According to DFT-r2SCAN, a Ga atom (bonded to 4 O; to 5 O without the defect; 3.82 Å from the defect) at interstitial H (charge -1; as H on metal; nearest metals Ga at 1.5 Å, Ga at 1.8 Å, Ga at 3.0 Å, Ga at 3.1 Å and Ga at 3.2 Å) in amorphous Ga-Zn-O with Ga:Zn = 5:1 (remark: not checked against measurements; a learned potential made the glass; usually not the lowest form at this charge; without the cell's charged background, about 0.2 eV higher per unit of positive charge; with the core hole its sign may differ) has a Ga 1s binding energy shift in the initial-state approximation, relative to the Ga mean in the pristine film of -0.22 eV and a ΔEB(Ga 1s, initial state) with respect to the same site in the defect-free cell of -0.31 eV.
At the PBE0-D3(BJ)//ωB97X-D3(BJ) level, electron-impact ion-pair formation from gas-phase GaO2 giving GaO⁺ and O⁻ (remark: not checked against measurements) shows a thermochemical threshold at 0 K of 11.44 eV.
At the harmonic transition-state theory on rev-vdW-DF2 level, splitting of chemisorbed SiHF3 into adsorbed SiF3 and a hydrogen adatom on Si-terminated MoSi2(112) with the tetragonal structure (remark: this method missed its lab check on barriers) shows a log10(k1/s⁻¹), forward step, T = 200 °C of 5.1, a log10(k1/s⁻¹), forward step, T = 300 °C of 6.2, a log10(k1/s⁻¹), forward step, T = 400 °C of 7.0, a log10 of the reverse rate constant in s⁻¹ at 300 °C, per site at unit coverages of -1.7 and a log10 of the reaction probability per gas-surface collision at 300 °C of -7.1.
According to harmonic transition-state theory on optB88-vdW//rev-vdW-DF2, the dissociation of adsorbed SiI3 into adsorbed SiI2 and adsorbed I on the Si-terminated (021) surface of C49-TiSi2 (indexed with a < c < b) (remark: the same calculation in rev-vdW-DF2 missed its lab check on barriers; the surface itself rearranges; an adsorbate has partly split; DFT didn't follow the whole path; the saddle is mainly another motion than the bond's breaking) has a log10(k1/s⁻¹), forward step, T = 200 °C of 11.9, a log10(k1/s⁻¹), forward step, T = 300 °C of 12.0 and a log10(k1/s⁻¹), forward step, T = 400 °C of 12.0.
According to ωB97M-V/SMD//B3LYP-D4 with 12 explicit outer waters, the displacement of H2O from [In(H2O)6]³⁺ by N2H4 to form [In(N2H5)(OH)(H2O)4]³⁺ in aqueous solution (ligand, in any protonation state: hydrazine) (remark: this method missed its lab check; the method's mean absolute error on like measurements is 1.8 log units) has a log K for binding at 25 °C of 1.7 and a standard Gibbs free energy of reaction at 25 °C of -9.9 kJ mol⁻¹.
According to r2SCAN+rVV10, a 3-atom Ir cluster on bare α-MoO3(010) (lowest flat-lying form) has a d_min(Ir-Ir) in the cluster of 2.48 angstrom, a nearest-neighbor distance to a surface O atom of 1.91 angstrom, a Σq_Bader over the cluster atoms of 1.39 e, a net spin magnetization of the cluster by Hirshfeld partitioning of 0.9 Bohr magnetons and an E_adh, frozen free-cluster reference (positive = bound) of 7.59 eV.
According to DFT-r2SCAN, an O atom (bonded to 4 In at 2.10 to 2.26 Å) (the lower in coupling of 2 such) in non-crystalline In–Ga–Zn oxide with [In]:[Ga]:[Zn] = 10:1:1 (quenched sample no. 3, free of defects) (remark: such values missed their lab check; a learned potential made the glass) has a ¹⁷O QCC (C_Q) of -1.82 MHz and an electric field gradient asymmetry parameter of 0.72.
At the r2SCAN ΔSCF level, an O atom (bonded to 3 Hf at 2.05 to 2.19 Å and 1 La at 2.55 Å; bonded to the added La; 4.2 Å into the monoclinic HfO2(001) from the electrode's outer plane) at La on Hf's site (2.8 Å into the monoclinic HfO2(001) from the electrode's outer plane) in a stack of m-HfO2(001) between two Ti3AlC(001) contacts (remark: atoms' shifts narrowly missed their lab check; one small model of the interface; the stack's own moments are left out; the shift's zero is unsure by a few tenths of an eV) shows an O 1s core-level shift relative to the mean binding energy 3 to 5.5 Å from the metal in defect-free monoclinic HfO2(001) of -0.09 eV.
At the transition-state theory on r2SCAN+rVV10 level, the reaction Al-O + HF → Al-F + H-O of one molecule with one Al-O bond in amorphous Al2O3 (at one 1.85 Å bond picked for a low transition state, with the attacked Al bonded to 5 O, and the leaving O to 3 Al at angles of 92° and 145° to the bond) (remark: not checked against measurements; a learned potential made the glass; may be several orders of magnitude too high; the search is unsure in glasses with a metal; the attacked bond doesn't fully break; no tunnelling or back reaction) shows a base-10 logarithm of the unimolecular rate constant in s⁻¹ for reaction of the pre-reactive complex at 25 °C of 11.7 and a log10(r/s⁻¹) for the per-bond rate r at 25 °C and an equilibrium gas pressure of 1 bar of 11.7.
At the DFT-r2SCAN level, monoclinic Ga2O3 [C2/m] (isostructural with β-Ga2O3, a > c > b, 104° between a and c, [001] tensile strain under uniaxial stress conditions) (remark: on a k-mesh that may miss the band edges) shows a computed energy gap Eg at tensile strain ε = 0% of 2.96 eV, a computed energy gap Eg at tensile strain ε = 1% of 2.92 eV, a computed energy gap Eg at tensile strain ε = 2.5% of 2.86 eV, a computed energy gap Eg at tensile strain ε = 5% of 2.76 eV, a computed energy gap Eg at tensile strain ε = 6.2% of 2.72 eV and a computed energy gap Eg at tensile strain ε = 7.5% of 2.72 eV.
At the DFT-r2SCAN level, interstitially incorporated Ru in amorphous HfO2 (charge state q = +3, lowest-energy site per supercell, averaged over supercells) (remark: this method missed its lab check; a learned potential made the glass) shows a shortest interatomic distance from Ru of 1.98 angstrom.
At the DFT-r2SCAN level, W at the (20-21)[1-210] symmetric tilt grain boundary in hcp Ru (one solute atom per 0.72 nm²) (remark: not checked against measurements; the host has moments that may be an artifact) shows a FS segregation energy with the solute in its most stable site on either fracture surface, substitutional site in bulk Ru as zero (negative = bound) of -0.41 eV.
According to HSE06 on r2SCAN geometries, an O atom (bonded to 3 In at 2.09 to 2.23 Å) in non-crystalline In–Ga–Zn oxide with [In]:[Ga]:[Zn] = 2:1:2 (quenched sample no. 1, free of defects) (remark: such values missed their lab check; a learned potential made the glass) has a ¹⁷O QCC (C_Q) of 5.45 MHz.
At the HSE06-D3(BJ) on r2SCAN+rVV10 geometries level, a bilayer heterostructure of H-MoSTe atop WSe2 (stacking sequence AbA BaB, S-Mo-Te with S at the interface) (atomic planes listed from the bottom, A/B/C for anions, layers strained to share one in-plane unit cell) (remark: not checked against measurements) shows an electrostatic potential difference (vacuum above minus vacuum below) of 1519.7 mV.
According to HISS, an O-vacancy defect with NH added, near the a-Al2O3/a-InGaZnO4 heterointerface (0.2 angstroms inside the InGaZnO4 (amorphous) from interface 1) (remark: one site in one model; shallow levels aren't counted; the passivant doesn't stay bonded at the defect; includes a wider rearrangement of the stack) has an equilibrium charge state for EF = E_VBM of a-InGaZnO4 of 4 e and a q at EF = E_CBM of amorphous InGaZnO4 of 0.00 e.
According to HSE06-D3(BJ)//r2SCAN+rVV10, the reaction O-H* + HfCl4 → O-HfCl3* + HCl on methylated amorphous SiO2 with 2.8 × 10¹⁴ Si-CH3/cm² and 1.4 × 10¹⁴ OH/cm² (SiOCH model) (1.45 nm² supercell) (remark: r2SCAN+rVV10 missed its lab check on barriers; one patch of a glass that a learned potential made; the slab may have a lower form) has a surface reaction barrier starting from the adsorbed state of 0.69 eV and a ΔETS (vs. separated reactants) of -0.39 eV.